First-principles data

formula, symmetry, method, result
Mo11Hf6PdO48, "Cm, monoclinic", r²SCAN+rVV10, density 5.07 g/cm³; energy above competing phases 86 meV/atom; cohesive energy 6.14 eV/atom
NbLa2KO6, "C2/m, monoclinic", r²SCAN, density 5.32 g/cm³; energy above competing phases -32 meV/atom; cohesive energy 6.51 eV/atom
double perovskite RuGdSr2O6, -, r²SCAN, density 6.32 g/cm³; energy above competing phases -15 meV/atom; cohesive energy 5.78 eV/atom
ordered ScTe0.5Se0.5, "R-3m, rhombohedral", r²SCAN, density 5.39 g/cm³; energy above competing phases 58 meV/atom; cohesive energy 4.77 eV/atom; states at Fermi level 0.56 per eV per atom